DFT results

compound & space group & system & functional & remark & result \\
\hline
In1 Pd3 & Pm-3m, No. 221 & single-crystalline, specularity parameter p = 0, average over crystal orientations & r²SCAN + SOC + a Boltzmann size-effect model & not checked against measurements; its bulk resistivity comes from a calculation that missed its lab check & thin-film resistivity at 295 K and 5 nm thickness 21.5 μΩ·cm; thin-film resistivity at 295 K and 10 nm thickness 16.4 μΩ·cm; thin-film resistivity at 295 K and 20 nm thickness 13.5 μΩ·cm; thin-film resistivity at 295 K and 50 nm thickness 11.8 μΩ·cm \\
clean (110) surface of molybdenum & - & surface Mo atom (bonded to 10 Mo, and to C and Ga of the adsorbate; 0.1 Å above the adsorbate-free surface's top heavy atom; one of 3 alike) beside intact adsorbed GaMe3, adsorption density 0.89 nm⁻² & r²SCAN+rVV10 & at best metastable, as a reacted form is lower & lower end of the Mo–Mo bond-length range 2.70 angstrom; length of the longest molybdenum–molybdenum bond 3.26 angstrom; d(Mo–C_ads) 2.69 angstrom; d(Mo–Ga_ads) 2.72 angstrom \\
B-Ta2O5 & C2/c & interstitial Li, in the growth that favours it most, with chemical potentials relative to the elements of -1.94 eV for Li & r²SCAN with HSE06 band edges + a hydrogenic model with r²SCAN's band mass & a lower state may be missing; not converged with the cell's size; not checked against measurements & formation energy E_f of the defect with charge 0 for a Fermi level at the top of the valence band 1.01 eV \\
4H-carborundum & P63mc, No. 186 & complex of a missing C atom and a Mg atom occupying a Si lattice site (v_C–Mg_Si), on the hexagonal site of C and the quasi-cubic site of Si, magnetic moment 1 μB at charge -1 and 0 μB at charge -2, metastable configuration at charge -1 & r2SCAN & - & mass-weighted atomic displacement between the relaxed -1 and -2 charge states 1.27 amu^½ Å; maximum displacement of any atom between the q = -1 and q = -2 geometries 0.14 angstrom \\